First-principles data

HSE06 predicts that Sr substituting for Si in 4H-carborundum (Wyckoff 2a site, 4-fold coordinated by C, mean neighbour distance 1.88 Å) has a nearest-neighbour distance d_NN of Sr (neighbour: C), charge -1 of 2.29 Å and a strontium displacement from the lattice site in the -1 charge state of 0.17 Å.